First-principles data

- cation-anion co-doped m-ZrO2 (P21/c), Gd on 12.5% of cation sites, F on 6.25% of anion sites, stress-free, one quasi-random Zr28Gd4O60F4 cell: r2SCAN+rVV10 density 6.062 g/cm³, effective polar phonon frequency 337 cm-1
- solid Ti(C6H6NO)2(OiPr)2 (C6H6NO has SMILES [O-]Cc1ccccn1), molecular crystal, space group P21/c, 4 formula units per primitive cell: rev-vdW-DF2 density 1.306 g/cm³, lattice constant along the unique axis 14.363 Å
- polar orthorhombic Hf0.5Zr0.5O2 with Ti substituting for 6.25% of the cations, (001) film at 0% biaxial strain, one quasi-random Hf15Zr15Ti2O64 cell: r2SCAN+rVV10 density 8.070 g/cm³, effective polar phonon frequency 298 cm-1
- amorphous Ta36Si14N50, without spin: DFT-r2SCAN (remark: not checked against measurements; a learned potential made the glass) density 10.23 g/cm³, density of states at the Fermi level 0.20 states/(eV atom)
- t-ZrO2:Ca (P42/nmc) with 9.38% Ca on the cation sublattice and 4.69% charge-compensating V_O on the O sublattice, stress-free, one quasi-random Zr29Ca3O61 cell: r2SCAN+rVV10 density 5.761 g/cm³, effective polar phonon frequency 243 cm-1
- Ca+W co-substituted ZrO2 with the tetragonal P42/nmc structure (cation-site fractions: 6.25% Ca, 6.25% W), stress-free, one quasi-random Zr28Ca2W2O64 cell: r2SCAN+rVV10 density 6.143 g/cm³, effective polar phonon frequency 217 cm-1
- non-crystalline Ti37Al27C36, without spin: PBEsol on rescaled r2SCAN cells (remark: not checked against measurements; a learned potential made the glass) density 3.96 g/cm³
- TaC in No. 225, randomly distributed substitutional Cl on C sites, 5.8 per 100 lattice sites, or 12% of the C sites: DFT-PBEsol density 14.0 g/cm³, volume change from the perfect crystal with as many sites (uncertain by 0.5 points or more) 6.1 %
- polar Pca2₁ phase of ZrO2 with 6.25 cat.% Dy and compensating vacancies on 1.56% of O sites, stress-free, one quasi-random Zr30Dy2O63 cell: r2SCAN+rVV10 density 6.160 g/cm³, effective polar phonon frequency 297 cm-1
- wurtzite GaN with Lu on 16.7% of the cation sites, (0001) film at +3% biaxial strain, one quasi-random Ga40Lu8N48 cell: r2SCAN+rVV10 density 6.725 g/cm³, effective polar phonon frequency (perpendicular to c) 491 cm-1, effective polar phonon frequency (along c) 444 cm-1
- NiAl in No. 221, randomly distributed substitutional Ni on Al sites, 6.1 per 100 lattice sites, or 12% of the Al sites: DFT-PBEsol density 6.45 g/cm³, volume change from the perfect crystal with as many sites (uncertain by 0.5 points or more) -1.2 %
- tetragonal (P42/nmc) HfO2 with Ba on 3.12% of the cation sites and compensating vacancies on 1.56% of the O sites, clamped to the polar phase's (111) plane at -1% biaxial strain, in its own lowest orientation, one quasi-random Hf31BaO63 cell: r2SCAN+rVV10 (remark: the tetragonal cell is distorted, and is tetragonal only on average) density 10.529 g/cm³, effective polar phonon frequency 252 cm-1
- solid Zr(C17H16)(Me)2 (C17H16 has SMILES CC(C)(c1ccc[cH-]1)c1cc[c-]2ccccc12), molecular crystal, space group P-1, 2 formula units per primitive cell: rev-vdW-DF2 density 1.507 g/cm³
- (Li, Nb)-codoped w-GaN with Li on 12.5% and Nb on 12.5% of cation sites, stress-free, one quasi-random Ga36Li6Nb6N48 cell: r2SCAN+rVV10 density 5.629 g/cm³
- RhSi in Pnma, randomly placed Si atoms on Rh sites, 6.0 per 100 lattice sites, or 12% of the Rh sites: DFT-PBEsol (remark: a cell changed shape, which a film might not allow) density 7.31 g/cm³, volume change from the perfect crystal with as many sites (uncertain by 0.5 points or more) 2.7 %
- TaSi2 in No. 180, random distribution of interstitial oxygen, 5.8 per 100 lattice sites: DFT-PBEsol (remark: the interstitials may not be on their most stable site) density 8.92 g/cm³, volume change from the perfect crystal with as many sites (uncertain by 0.5 points or more) 3.9 %
- CoAl in No. 221, random distribution of cobalt vacancies, 6.1 per 100 lattice sites, or 12% of the Co sites: DFT-PBEsol density 5.86 g/cm³, volume change from the perfect crystal with as many sites (uncertain by 0.5 points or more) -0.6 %
- wurtzite GaN with Zn on 8.33% of the cation sites and Ti on 8.33% of the cation sites, (0001) film at -2% biaxial strain, one quasi-random Ga40Zn4Ti4N48 cell: r2SCAN+rVV10 density 6.090 g/cm³, effective polar phonon frequency (perpendicular to c) 568 cm-1, effective polar phonon frequency (along c) 529 cm-1
- RhAl in No. 221, random distribution of rhodium vacancies, 11.8 per 100 lattice sites, or 24% of the Rh sites: DFT-PBEsol density 6.88 g/cm³, volume change from the perfect crystal with as many sites (uncertain by 0.5 points or more) -2.8 %
- t-Hf0.5Zr0.5O2:Sc (P42/nmc) with 6.25% Sc on the cation sublattice and 1.56% charge-compensating V_O on the O sublattice, clamped to the polar phase's (111) plane at -2% biaxial strain, in its own lowest orientation, one quasi-random Hf15Zr15Sc2O63 cell: r2SCAN+rVV10 (remark: the tetragonal cell is distorted, and is tetragonal only on average) density 8.011 g/cm³, effective polar phonon frequency 243 cm-1
- (Zn, Ti)-codoped w-AlN with Zn on 25% and Ti on 25% of cation sites, stress-free, one quasi-random Al24Zn12Ti12N48 cell: r2SCAN+rVV10 density 4.152 g/cm³, effective polar phonon frequency (perpendicular to c) 591 cm-1, effective polar phonon frequency (along c) 522 cm-1
- non-crystalline Ti35Si22N43, without spin: DFT-r2SCAN (remark: not checked against measurements; a learned potential made the glass) density 4.00 g/cm³, density of states at the Fermi level 0.35 states/(eV atom)
- polar orthorhombic Hf0.5Zr0.5O2 with Si substituting for 9.38% of the cations, stress-free, one quasi-random Zr15Hf14Si3O64 cell: r2SCAN+rVV10 density 7.769 g/cm³, effective polar phonon frequency 259 cm-1
- polar orthorhombic Hf0.5Zr0.5O2 with Te substituting for 12.5% of the cations, stress-free, one quasi-random Hf14Zr14Te4O64 cell: r2SCAN+rVV10 density 8.071 g/cm³, effective polar phonon frequency 282 cm-1